Computed values

Q: What does r²SCAN+D3(BJ) give for InGa7Se5S3 [P3m1]?
A: The formation energy is -0.71 eV per atom.

Task: estimate the AM05 result for CuAg [Pmma].
Answer: density of states within about 0.2 eV of the Fermi level 0.342 states/eV per atom

Task: estimate the PBEsol result for Fe3UB2 [P6/mmm].
Answer: density of states within about 0.2 eV of the Fermi level 0.686 states/eV per atom

Q: What does WC give for AlInIr2Ti2Mg2 [P-4m2] (-0.5% equibiaxial strain in (001))?
A: The calculated band gap is 0.78 eV.

Task: estimate the RPA@r²SCAN result for ZnSc2 [I4/mmm].
Answer: formation energy -0.22 eV per atom

Task: estimate the mTASK result for YAgSSe [P21] (at 8 GPa).
Answer: calculated smallest direct gap 1.863 eV

Task: estimate the rev-vdW-DF2 result for VSnNbS6 [Cm].
Answer: magnetic moment 0.10 μB per atom

Task: estimate the MACE-MPA-0 (machine-learned potential) result for CuIrBa2O6 [I4/m].
Answer: bulk modulus 79 GPa

Q: What does PET-OMat-S (machine-learned potential) give for Al3Ga2InP6 [P3m1]?
A: The bulk modulus is 75 GPa.

In the lab, Kr (solid) at ambient pressure shows a band gap of 11.6 eV (direct).
Q: What does HSEsol give for krypton [P63/mmc] (under 2 GPa)?
A: The calculated band gap is 8.67 eV.

Q: What does PET-MAD-S 1.6 (machine-learned potential) give for GaMo2C MAX phase [P63/mmc] (uniaxial strain ε = +0.75% along [11-20])?
A: The energy relative to the unstrained cell is 0.367 meV/atom and the uniaxial stress, positive in tension is 1.248 GPa.

Q: What does r²SCAN+D3(BJ) give for tetrabromosilane [I-43m] (under 1 GPa)?
A: The hole mass (harmonic mean over directions) is 1.260 m_e.

Task: estimate the r2SCAN result for Pt2Au9Mn [P4/mmm] (remark: doubtful: it includes the strain energy of another functional's geometry).
Answer: formation energy -0.05 eV per atom

Q: What does HSE06+D3 give for CH4N2Se [Pmc21] (at 3 GPa)?
A: The lattice constant a is 8.313 Å, the density is 2.574 g/cm³, the mean distance to the nearest neighbour is 1.158 Å, the shortest distance from Se to its first shell of neighbours is 1.855 Å, the longest distance from Se to its first shell of neighbours is 1.856 Å and the change in volume is -17.50 %.

Q: What does HLE17 give for 1T-niobium disulphide [P-3m1] (under 2 GPa)?
A: The density of states within about 0.2 eV of the Fermi level is 0.673 states/eV per atom and the mean Fermi velocity is 3.919 10⁵ m/s.

As measured, unstrained Fe (phase not stated) has a band gap of 0 eV (a metal, no gap).
Task: estimate the HSEsol result for ε-iron (uniaxial strain ε = +3% along [1-100]).
Answer: calculated band gap 0.00 eV

Task: estimate the SCAN+rVV10 result for MoWZn2N4 [P-6m2].
Answer: hole mass (harmonic mean over directions) 0.715 m_e

Q: What does SevenNet-l3i5 (machine-learned potential) give for TaSi3C4 [R3m]?
A: The volume is 11.4 Å³ per atom.

Task: estimate the r2SCAN result for SrPbPBr [R3m] (uniaxial strain ε = +1.5% along [1-100]).
Answer: hole mass (harmonic mean over directions) 0.838 m_e

Task: estimate the optB86b-vdW result for Fe3Pt2Ni [P3m1].
Answer: magnetic moment 1.57 μB per atom

Task: estimate the PBEsol result for AgCu3Zn4 [P4/mmm] (+0.75% uniaxial strain along [001]).
Answer: volume 13.1 Å³ per atom

Task: estimate the HSE06 result for In2Ba3O6 [I4/mmm].
Answer: calculated smallest direct gap 2.818 eV and median energy of the optical transitions 9.222 eV

Q: What does r²SCANh give for ordered ZnS0.6Se0.4 [R3m]?
A: The calculated smallest direct gap is 2.645 eV.

Q: What does WC give for NiSr2F6 [P-3m1] (remark: doubtful: it includes the strain energy of another functional's geometry)?
A: The formation energy is -3.10 eV per atom.

Q: What does HSE06 give for Ca4P2BrI [R-3m]?
A: The calculated band gap is 2.41 eV.

Task: estimate the PBEsol result for Li5BiO5 [C2/m].
Answer: calculated band gap 1.58 eV

Task: estimate the r2SCAN result for Zr5N4 [R-3m] (under 10 GPa).
Answer: density of states within about 0.2 eV of the Fermi level 0.426 states/eV per atom

Task: estimate the r2SCAN result for Co5CrTi6 [Cmmm].
Answer: lattice constant a 4.228 Å, lattice constant b 12.65 Å, lattice constant c 5.965 Å, density 6.596 g/cm³ and mean distance to the nearest neighbour 2.575 Å

Q: What does r2SCAN give for V2Zr2S7Se [Cm]?
A: The density of states within about 0.4 eV of the Fermi level is 0.291 states/eV per atom, the spin polarisation near the Fermi level is 83.89 % and the largest spin moment on one atom is 1.259 μB.

Task: estimate the PBEsol result for Rh2ScYTe2 [P-4m2].
Answer: formation energy -1.11 eV per atom

Task: estimate the PBEsol result for Ge3Si4C3 [Cm].
Answer: volume 14.1 Å³ per atom

Experiment gives InN (P63mc) a Vickers hardness of 11.2 GPa and a Debye temperature of 660 K (calorimetric, fit over narrow temperature range, heat capacity Debye fit).
Q: What does PBEsol give for indium(III) nitride [P42/mnm]?
A: The elastic constant C44 is 42.53 GPa, the Poisson's ratio (Hill average) is 0.341, the Vickers hardness (empirical estimate) is 6.723 GPa, the longitudinal speed of sound in a polycrystal is 5.291 km/s, the transverse speed of sound in a polycrystal is 2.599 km/s and the elastic Debye temperature is 343.2 K.